First-principles data

r²SCAN+U gives Na2Ni(SeO4)2·2H2O [P-1] (at 300 K) a median group velocity of heat-carrying phonons along the direction of highest thermal conductivity of 2.2 km/s and a median heat-carrier lifetime in the most thermally conductive direction of 4.1 ps.